Simulation summary

MACE-MPA-0 (machine-learned potential) run on tetragonal W5Mn3 in I4/mmm, #139, in the Fe5Mn3 lattice finished: incompressibility = 683 GPa
EAM (force field) run on tetragonal FeCo2Ni9 in P4/mmm, #123, at 4 GPa finished: average volume per atom = 11 Å³ per atom